Calculated properties

Q: What does r²SCAN+rVV10 give for Mg2InAl3Te4Se4 (P2)?
A: The enthalpy of formation is -0.86 eV atom⁻¹.

Task: estimate the r²SCAN+rVV10 result for rhombohedral Sn7Ge24MoSbTe31 (R3m, #160).
Answer: enthalpy of formation -0.06 eV atom⁻¹

Task: estimate the r²SCAN+U result for triclinic Cr6Sb8O25 (P-1, #2).
Answer: enthalpy of formation -1.88 eV atom⁻¹

Task: estimate the r²SCAN+rVV10 result for orthorhombic CuGeO3 (Pmma).
Answer: enthalpy of formation -1.40 eV atom⁻¹

Q: What does r²SCAN+rVV10 give for tetragonal Pb2Bi2Cu2O4TeSe (P4/nmm, #129)?
A: The enthalpy of formation is -0.89 eV atom⁻¹.

Task: estimate the r²SCAN+rVV10 result for monoclinic PbSn3O8 (C2/c, #15).
Answer: enthalpy of formation -1.71 eV atom⁻¹

Task: estimate the r²SCANh result for cubic Ga15ReN16 (I-43m, #217).
Answer: enthalpy of formation -0.50 eV atom⁻¹

Task: estimate the r2SCAN result for cubic Co8Ni13B6Sb2 (Fm-3m, #225).
Answer: enthalpy of formation -0.16 eV atom⁻¹

Task: estimate the r2SCAN result for hexagonal MnPtGe (P-62m, #189).
Answer: enthalpy of formation -0.46 eV atom⁻¹

Q: What does r²SCAN+rVV10 give for NaAgSiS3 (Cc)?
A: The enthalpy of formation is -0.79 eV atom⁻¹.

Q: What does r2SCAN give for orthorhombic Zr3BeSi3 (Cmcm, #63)?
A: The enthalpy of formation is -0.83 eV atom⁻¹.

Q: What does HSE06 give for rhombohedral lanthanum sesquiselenide (La2Se3) (R-3c, #167)?
A: The enthalpy of formation is -2.22 eV atom⁻¹.
In experiments on La2Se3 (cubic, I-43d), the formation enthalpy is -933 kJ/mol (298 K).